Computed values

## orthorhombic Ta3B in Pmmm
DFT (r2SCAN) results
theoretical energy gap: 0.0 eV

## MgSi5 in P21/m
DFT (r2SCAN) results
V/N: 20 Å³ per atom

## orthorhombic Sr5As2S2 in Cmcm
PET-MAD, harmonic, on a structure that the potential relaxed and DFT didn't results
lowest Γ-point optical phonon frequency from a machine-learned potential (negative if imaginary): 23 cm⁻¹
ω_max(Γ) (MLIP, no LO-TO splitting): 238 cm⁻¹
phonon ω_min over cell-doubling q (ML potential, < 0 if imaginary): 19 cm⁻¹
most negative phonon frequency (MLIP, 0 if no imaginary modes): 0 cm⁻¹
highest phonon wavenumber calculated with a machine-learning force field: 260 cm⁻¹
mean phonon frequency ⟨ω⟩ (MLIP): 132 cm⁻¹

## monoclinic ScAl4Bi4 in Pm
r2SCAN+rVV10 results
V/N: 25 Å³ per atom

## ZnAlN in Cmc21
DFT (r2SCAN) results
V/N: 12 Å³ per atom

## orthorhombic Ti5Ge4 in Pnma
DFT (r2SCAN) results
magnetization M: 0.0 μB/atom

## rhombohedral PdHfF6 in R-3
DFT (r2SCAN) results
bulk modulus B: 13 GPa

## orthorhombic MnZrSe3 in Pnma
r2SCAN+rVV10 results
maximum local magnetic moment: 4.27 μ_B
saturation magnetic polarisation Js: 0.00 T
energy of the lowest non-ferromagnetic order relative to the ferromagnetic state: -127 meV per magnetic atom

## trigonal ordered InSb0.5As0.5 in P3m1, (11-20) surface
r2SCAN+rVV10 results
valence band maximum below the vacuum level: 4.8 eV

## rhombohedral ordered Hf0.5Ti0.5Mn2 in R3m, (21-31) surface
DFT (r2SCAN) results
surface energy σ: 2.2 J m⁻²

## hexagonal NbMnGe in P-62m
DFT (r2SCAN) results
maximum local magnetic moment: 3.28 μ_B
saturation magnetic polarisation Js: 0.00 T
modulus of the electron spin polarization P(EF): 0.00 %
energy of the lowest non-ferromagnetic order relative to the ferromagnetic state: -38 meV per magnetic atom

## cubic Ti4Ni3Sn4 in P-43m
DFT (r2SCAN) results
magnetization M: 0.0 μB/atom

## monoclinic RhVS4 in Pc
r2SCAN+rVV10 results
V/N: 18 Å³ per atom

## monoclinic CrP2O7 in P21, double counting: following, kelvin: 600
PBEsol+DMFT at 600 K, paramagnetic results
DMFT band gap in the paramagnetic phase: 0.4 eV
largest long-lived local moment of the paramagnet along a single axis from dynamical mean-field theory: 2.00 μ_B
largest equal-time local moment along one axis in DMFT: 2.32 μ_B

## monoclinic MoMn3AlAs4 in C2/m
r2SCAN+rVV10 results
remark: the magnetic order is undecided
maximum local magnetic moment: 3.73 μ_B
saturation magnetic polarisation Js: 0.86 T
modulus of the electron spin polarization P(EF): 27 %
energy of the lowest non-ferromagnetic order relative to the ferromagnetic state: 0.5 meV per magnetic atom

## triclinic Sc3In3N2O2F20 in P-1
DD-RSH-CAM with spin-orbit coupling results
theoretical energy gap: 8.8 eV